the protolytic elimination of CH$_{4}$ from AlH(CH$_{3}$)$_{2}$ + H$_{2}$ to form AlH$_{2}$(CH$_{3}$) in the gas phase was studied in transition-state theory with Eckart tunneling on PW6B95-D3(BJ)//ωB97X-D3(BJ) (remark: the same calculation in ωB97M-V missed its lab check on rates), where its log10 of the bimolecular rate constant in cm³/(molecule·s) at 100 °C (high-pressure limit) equals -26.8, its log10 of the bimolecular rate constant in cm³/(molecule·s) at 200 °C (high-pressure limit) equals -23.8, its log10 of the bimolecular rate constant in cm³/(molecule·s) at 300 °C (high-pressure limit) equals -21.8 and its log10 of the bimolecular rate constant in cm³/(molecule·s) at 400 °C (high-pressure limit) equals -20.3.
Within r²SCAN+rVV10 + transition-state theory with a kT/h prefactor, a vacant O site near the interface of SiO$_{2}$ on both polar faces of GaN (3.0 Å into the amorphous SiO2 from interface 1, the Ga face, (0001), of GaN against SiO2, total charge 0, reaction: among the atoms of Si-Si + HF, a step that breaks Ga-F, Si-Si and O-H and forms Ga-H, Si-F and Si-F) (remark: one path at one site in one model; a more direct path may be much lower; more than one step, with one saddle converged; not checked against measurements) is found to have a log₁₀ of the forward reaction rate (s⁻¹) including zero-point energy at 125 °C of -2.4, a log₁₀ of the forward reaction rate (s⁻¹) including zero-point energy at 400 °C of 4.1, a common logarithm of the zero-point-corrected back-reaction rate in s⁻¹ at 125 °C of -18.7 and a common logarithm of the zero-point-corrected back-reaction rate in s⁻¹ at 400 °C of -5.6.